First-principles data

formula & symmetry & method & formation enthalpy [eV/atom] \\
\hline
Gd₂N₂H & Cm & r²SCAN & -1.38 \\